DFT results

A Cl atom (bonded to Ir of the surface; one of 3 alike) of reacted SnCl4 (split into ClSn (on Ir) and 3 × Cl (on Ir)) on (2×2) phase of fcc-site O on Ir(111) at 1/4 ML coverage (areal coverage of 0.98 per square nanometer) was studied in r2SCAN+rVV10 (remark: other products may be lower), where its adsorbate–surface Cl–Ir bond length equals 2.37 Å and its height h above the top non-H atom of the adsorbate-free slab equals 1.2 Å.